Simulation summary

r2SCAN predicts that Gd1 Zn2 (space group #74) has an absorptive part of the interband relative permittivity at 0.5 eV of 78, an absorptive part of the interband relative permittivity at 0.75 eV of 51, an absorptive part of the interband relative permittivity at 1 eV of 32, an absorptive part of the interband relative permittivity at 1.25 eV of 26, an absorptive part of the interband relative permittivity at 1.5 eV of 21 and an absorptive part of the interband relative permittivity at 2 eV of 15.
r2SCAN gives SrAgSi3 (space group I4mm) an absorptive part of the interband relative permittivity at 0.5 eV of 45, an absorptive part of the interband relative permittivity at 0.75 eV of 19, an absorptive part of the interband relative permittivity at 1 eV of 17, an absorptive part of the interband relative permittivity at 1.25 eV of 18, an absorptive part of the interband relative permittivity at 1.5 eV of 18 and an absorptive part of the interband relative permittivity at 2 eV of 18.
r²SCAN+U gives Cu1 Fe2 O9 Sr3 (space group #164) an absorptive part of the interband relative permittivity at 3 eV of 6.3 and an absorptive part of the interband relative permittivity at 5 eV of 1.7.
r2SCAN predicts that Rh1 Ta2 V3 (space group #194) has an absorptive part of the interband relative permittivity at 0.5 eV of 82, an absorptive part of the interband relative permittivity at 0.75 eV of 52, an absorptive part of the interband relative permittivity at 1 eV of 52, an absorptive part of the interband relative permittivity at 1.25 eV of 41, an absorptive part of the interband relative permittivity at 1.5 eV of 36 and an absorptive part of the interband relative permittivity at 2 eV of 32.
r2SCAN predicts that Rh2GeAs (space group Pmc21) has an absorptive part of the interband relative permittivity at 3 eV of 17 and an absorptive part of the interband relative permittivity at 5 eV of 12.
r2SCAN gives Al1 In5 Mg4 (space group #83) an absorptive part of the interband relative permittivity at 0.5 eV of 129, an absorptive part of the interband relative permittivity at 0.75 eV of 70, an absorptive part of the interband relative permittivity at 1 eV of 54, an absorptive part of the interband relative permittivity at 1.25 eV of 47, an absorptive part of the interband relative permittivity at 1.5 eV of 36 and an absorptive part of the interband relative permittivity at 2 eV of 21.
r2SCAN predicts that Pd1 Rh3 Sn2 (space group #65) has an absorptive part of the interband relative permittivity at 0.5 eV of 49, an absorptive part of the interband relative permittivity at 0.75 eV of 50, an absorptive part of the interband relative permittivity at 1 eV of 34, an absorptive part of the interband relative permittivity at 1.25 eV of 26, an absorptive part of the interband relative permittivity at 1.5 eV of 29 and an absorptive part of the interband relative permittivity at 2 eV of 22.
r2SCAN gives Ca2ScAu2 (space group P4/mbm) an absorptive part of the interband relative permittivity at 3 eV of 3.8 and an absorptive part of the interband relative permittivity at 5 eV of 5.3.
r2SCAN predicts that Al1 Fe1 Mn2 (space group #99) has an absorptive part of the interband relative permittivity at 3 eV of 15 and an absorptive part of the interband relative permittivity at 5 eV of 10.
r2SCAN predicts that AgIn2Ga2 (space group Ibam) has an absorptive part of the interband relative permittivity at 3 eV of 7.1 and an absorptive part of the interband relative permittivity at 5 eV of 2.9.
r2SCAN gives PtCuGa (space group P3m1) an absorptive part of the interband relative permittivity at 0.5 eV of 5.1, an absorptive part of the interband relative permittivity at 0.75 eV of 26, an absorptive part of the interband relative permittivity at 1 eV of 30, an absorptive part of the interband relative permittivity at 1.25 eV of 14, an absorptive part of the interband relative permittivity at 1.5 eV of 10 and an absorptive part of the interband relative permittivity at 2 eV of 11.
r2SCAN gives LuFe4B (space group P6/mmm) an absorptive part of the interband relative permittivity at 3 eV of 14 and an absorptive part of the interband relative permittivity at 5 eV of 7.0.
r2SCAN predicts that LaIr2Sn2 (space group P21/m) has an absorptive part of the interband relative permittivity at 3 eV of 11 and an absorptive part of the interband relative permittivity at 5 eV of 8.0.
r2SCAN gives At1 C2 Ca2 (space group #15) an absorptive part of the interband relative permittivity at 3 eV of 1.6 and an absorptive part of the interband relative permittivity at 5 eV of 3.6.
r2SCAN predicts that Ga1 Pd3 Y3 (space group #12) has an absorptive part of the interband relative permittivity at 3 eV of 9.1 and an absorptive part of the interband relative permittivity at 5 eV of 6.4.
r2SCAN predicts that Cu2 In1 Sr2 (space group #65) has an absorptive part of the interband relative permittivity at 3 eV of 9.0 and an absorptive part of the interband relative permittivity at 5 eV of 3.0.